Simulation summary

Formula	Space group	System	Method	Remark	Result
m-ZrO2	-	point defect N_O, at the O site with 3 Zr neighbors (average distance 2.09 Å), spin moment 1 μB in the +4 charge state and 0 μB in the +3 charge state, with the +3 charge state in a metastable structure	HISS	it has rearranged away from the named sites; one charge is never the lowest (negative U); other motions may carry the capture; such barriers missed their lab check, and real ones can be far lower	ΔE_b for e⁻ capture (Marcus), initial charge state +4 0.44 eV
zinc-blende GaAs	F-43m	Cu on Ga's site next to S on As's site, charge -1, atom: Cu with 1 S at 2.35 Å and 3 As at 2.37 Å, part of the defect	r²SCAN	-	net Bader charge on Cu in the ground state 0.27 e